Calculated properties

We ran LAK with a full core hole on r2SCAN geometries on an O atom (neighbours Zn at 1.98 Å (which has 4 O), In at 2.08 Å (5 O), In at 2.13 Å (4 O), Ga at 2.32 Å (4 O); 2.23 Å from the defect) at an O vacancy (charge 0; the missing O was bonded to 1 In, 2 Ga and 1 Zn; nearest metals Ga at 1.5 Å, Ga at 1.7 Å, Zn at 2.2 Å, In at 2.4 Å and Ga at 3.5 Å) in amorphous InGaZnO4 (1 eV broadening, energy scale calibrated to ZnO's measured peak) (remark: such values missed their lab check; a learned potential made the glass) and found that its O K-edge XANES onset energy at σ = 0.25 Mb is 531.15 eV, its normalized first moment of the O K-edge XAS spectrum over 528–548 eV is 538.15 eV, its X-ray absorption peak energy E_p (O K edge, 1st of 5 peaks) is 533.0 eV, its O K-edge absorption peak energy (2nd of 5 peaks) is 535.7 eV, its position of the 3rd of 5 oxygen K-edge X-ray absorption peaks is 537.2 eV and its O K-edge XAS peak position (4th of 5 peaks) is 538.8 eV.